Compound  Space group  System  Method  Remark  Result
Cu4RhSc  F-43m, no. 216  -  r2SCAN  -  lattice parameter a 6.816 angstrom
beta-BiFeO3  Pnma  (100) surface, 8.3 Å film  MACE-MPA-0 (machine-learned potential)  not the ground state  surface energy γ 0.7 J m-2
Sr5Se4Te  I4/m, no. 87  (001) face, 6.3 Å thick layer  BEEF-vdW  -  valence band maximum below the vacuum level 4.8 eV
CrBO4  I-4  -  PBEsol  without LO-TO splitting  highest phonon wavenumber at q = 0 (without LO–TO splitting) 990 cm-1